Computed values

* film of F4̄3m zinc sulfide (110) on P3₂21 silica (101̄0): r2SCAN+rVV10 with HSE06 band edges valence offset (film less substrate) 2.48 eV, conduction offset (film less substrate) -1.99 eV; vs expt.: the interface of SiO2 with ZnS: valence band offset 2.8 eV (ZnS's edge is the higher, (111) face)
* film of R3̄ Y₆WO₁₂ (101̄1) on R3̄c alumina (0001): r2SCAN+rVV10 with HSE06 band edges valence offset (film less substrate) 1.57 eV, conduction offset (film less substrate) -2.20 eV
* R-3m Ba3V2O8(01-12) on P42/mnm SnO2(100): r2SCAN+rVV10 with HSE06 band edges valence offset (film less substrate) 0.940 eV, conduction offset (film less substrate) 3.43 eV
* film of R3̄m RbTbSe₂ (101̄1) on I4̄2d silver aluminum sulfide (110): r2SCAN+rVV10 with HSE06 band edges (remark: 4f levels left out) valence offset (film less substrate) 0.509 eV, conduction offset (film less substrate) -0.144 eV
* Pca21 ZrO2(110) on R-3c AlF3(01-12): r2SCAN+rVV10 with HSE06 band edges valence offset (film less substrate) 2.98 eV, conduction offset (film less substrate) -2.26 eV
* film of Fm3̄m strontium oxide (100) on I4/mmm strontium peroxide (001): r2SCAN+rVV10 with HSE06 band edges valence offset (film less substrate) 0.460 eV, conduction offset (film less substrate) 0.530 eV
* film of I4/mmm Rb₂HgO₂ (101) on I4₁/amd gadolinium vanadate (100): r2SCAN+rVV10 with HSE06 band edges (remark: 4f levels left out) valence offset (film less substrate) 1.43 eV, conduction offset (film less substrate) 0.359 eV
* Fm-3m LuN(100) on Pnma Sr3GeO(010): r2SCAN+rVV10 with HSE06 band edges valence offset (film less substrate) -0.767 eV, conduction offset (film less substrate) -0.361 eV